Simulation summary

Au₃NiSn₄ (No. 10) was studied in PET-OMat-S (machine-learned potential), where its lowest optical phonon at the zone centre (negative if imaginary) equals 18.15 cm⁻¹. Within DFT-PBEsol, Pt is found to have a bulk modulus of 288 GPa. Measurements on Pt (Fm-3m) find a bulk modulus of 280 GPa (isothermal).